We ran r²SCAN+U on Li₈Fe₄O₁₁ (P1, No. 1) and found that its maximum local magnetic moment is 3.93 μ_B, its net magnetization is 0.00 T and its FM stabilisation energy against the most favourable competing order is -20 meV per magnetic atom.
We ran r²SCAN+U on IrVO₅ (C2/c, No. 15) and found that its maximum local magnetic moment is 0.29 μ_B, its net magnetization is 0.00 T, its abs((N_↑ − N_↓)/(N_↑ + N_↓)) at EF is 0.00 % and its FM stabilisation energy against the most favourable competing order is -4 meV per magnetic atom.
When KCuPO₄·H₂O (P2₁/c, No. 14) is calculated with r²SCAN+U, the maximum local magnetic moment is 0.70 μ_B, the net magnetization is 0.00 T and the FM stabilisation energy against the most favourable competing order is -15 meV per magnetic atom.
When Nd2Co2Ga (Immm) is calculated with r²SCAN (remark: 4f moments left out), the maximum local magnetic moment is 1.55 μ_B, the net magnetization is 0.28 T, the abs((N_↑ − N_↓)/(N_↑ + N_↓)) at EF is 8 % and the FM stabilisation energy against the most favourable competing order is 28 meV per magnetic atom.